| Crystal | Case | Functional | Remark | Calculated mean energy of the second-lowest minority-spin In p level in the gap (above the valence band edge) [eV] | Calculated bottom of the second-lowest minority-spin In p level in the gap (above the valence band edge) [eV] | Calculated top of the second-lowest minority-spin In p level in the gap (above the valence band edge) [eV] | Filling of the second-lowest minority-spin In p level in the gap [%] | Share on In of the second-lowest minority-spin In p level in the gap [%] |
|---|---|---|---|---|---|---|---|---|
| 4H-SiC (P63mc) with In on 0.781% of the C sites (3.8×10²⁰ cm⁻³) | periodic array of neutral dopants, site beside 4 Si (hexagonal), at the undoped r2SCAN lattice, site symmetry 3m, no spin-orbit coupling | TASK on r²SCAN geometries | not checked against measurements; another form is close in energy, and other methods may prefer it | 1.78 | 1.59 | 2.01 | 51 | 33 |